DFT results

Formula  Space group  Case  measured  Theory  Result
Ag3AsSe4  Pmn2_1  -  -  r2SCAN  net spin moment 0.00 Bohr magnetons per atom
Co5Ti3  Cmmm  (110)-oriented surface  -  r2SCAN  surface energy per unit area 2.75 J/m2
CdCu2SiS4  I-42m  -  CdCu2SiS4 (orthorhombic, Pmn21): density 4.27 g/cm³ (X-ray density)  r2SCAN  D_calc 4.31 g/cm³; energy relative to competing phases -16 meV/atom; cohesive energy per atom 3.81 eV atom⁻¹
Sc4Te3  I-43d  (110)-oriented surface  -  r2SCAN  surface energy per unit area 0.92 J/m2